Computed values

RbBeF3 in P212121, (001) face, slab thickness = 12.5 Å by r2SCAN+D3(BJ) => surface energy σ 0.2 J m-2
YScIr in Pnma, (010) face, slab thickness = 12.7 Å by DFT (r2SCAN) => calculated energy gap 0.0 eV
Ti3Co2 in P4/mmm, Fe substituting for Co (13-fold site), 1 in every 16 substituted by DFT (PBEsol) (remark: doubtful) => total spin magnetic moment of the cell 8.478 Bohr magnetons
La2Ni3P4 in P-4m2, neutral P vacancy (3-fold site), 36-atom cell, from the pure elements by r2SCAN+rVV10 => formation energy 2.2 eV
Mg3VRh4 in P4/mmm by DFT (LDA) => net spin moment 0.0 μB/atom
TiPdP in Pnma, (001) face, slab thickness = 10.9 Å by hybrid DFT (HSE06) => calculated energy gap 0.0 eV
RhAsS in Pca21, Ni substituting for Rh, 1 in every 8 substituted by DFT (r2SCAN) => total spin magnetic moment of the cell 1 Bohr magnetons, largest on-site spin moment 0.618 Bohr magnetons
MoRuIr6Co4 in P-1 by DFT (r2SCAN) (remark: doubtful) => shear sound speed (polycrystalline) 2.999 km s⁻¹, Debye temperature Θ_D from the average sound velocity 419.8 K
PtNb2S4Se2 in C2/m, neutral Nb vacancy, 27-atom cell, from the pure elements by DFT (r2SCAN) (remark: doubtful: it includes the strain energy of another functional's geometry) => formation energy 6.6 eV
YbZnSn, (11-20)-oriented slab, t ≈ 9 Å, outermost Sn atoms replaced with Pb by DFT (PBEsol) => calculated energy gap 0.0 eV
Ba4Mg4Ag4AlGa3 in R3m by PET-OMAD-S (machine-learned potential) => cell volume per atom 28 Å³ per atom
CuZnCr4S8 in I-4m2, neutral S-on-Cr antisite, 28-atom cell by DFT (PBEsol) => average outward relaxation of the first-neighbor shell around the defect 0.014 Å, maximum change in position of a host atom 0.045 Å
SrCa2Ir in Cmcm, (001) face, slab thickness = 9.2 Å by DFT (PBEsol) => density of states N(E) averaged over approximately E_F ± 0.2 eV 0.447 states/eV per atom
orthorhombic perovskite ScAlO3, (100) face, slab thickness = 7.8 Å by DFT (LDA) => IP 6.8 eV
Y2BiO2 in I4/mmm, Sn substituting for Bi, 1 in 5 by r2SCAN+SOC => density of states N(E) averaged over approximately E_F ± 0.4 eV 0.144 states/eV per atom
Pt5Ni in Cmmm by DFT (PBEsol) => calculated energy gap 0.0 eV
Ag2CdGeSe3Te in Cm, (010) face, slab thickness = 4.2 Å by hybrid DFT (HSE06) => average nearest-neighbor distance 2.411 Å, film thickness measured between the outermost atomic centers 4.140 Å, closest atom–atom distance 2.259 Å
TiTaV2O6 in R3, neutral Li interstitial defect, 40 atoms/cell by hybrid DFT (HSE06) (remark: doubtful) => total spin magnetic moment of the cell 19 Bohr magnetons, largest on-site spin moment 2.518 Bohr magnetons
Nb6AlSi2C3 in Cmcm by WC (remark: doubtful: it includes the strain energy of another functional's geometry) => excess enthalpy over a mechanical mixture of P63/mmc Nb2AlC and P63/mmc Nb2SiC 11.26 meV per atom
RhPdAs in P4/nmm, (100) face, slab thickness = 7.7 Å by HISS (remark: doubtful: it includes the strain energy of another functional's geometry) => surface energy σ 1.4 J m-2
Ca2NF in Fd-3m, (001) surface, 4.9 Å film by DFT (r2SCAN) => surface energy σ 0.7 J m-2
V4HfTiO10 in Amm2, N substituting for O (next to 1 Hf and 2 V), 1 in 30 by r2SCAN+D3(BJ)-ATM (remark: doubtful: it includes the strain energy of another functional's geometry) => ΔE_sub 3.2 eV
Ca2Ga2Al5 in P4/mmm, neutral vacancy on the Al sublattice (12-fold site), 36 atoms/cell by DFT (LDA) => density of states N(E) averaged over approximately E_F ± 0.4 eV 0.335 states/eV per atom
MgTaN2 in I41/amd, (101) surface, 3.8 Å film by hybrid DFT (HSE06) => IP 3.6 eV